Calculated properties

SrGaNbO₅ (C2/c) by HSE06 -> ion-clamped dielectric constant 3.90, refr. index 1.98, double refraction 0.073, R (below E_g) 0.108, electronic polarizability α_e 12.8 Å³ per formula unit
DyFeO₃ (Pnma) by r2SCAN+U and HSE06 -> ion-clamped dielectric constant 4.98, phonon contribution to the static permittivity 18.5, refr. index 2.23, double refraction 0.052, R (below E_g) 0.145, electronic polarizability α_e 7.66 Å³ per formula unit; vs experimental value: size of the birefringence = 0.034 (orthorhombic perovskite, at 633 nm)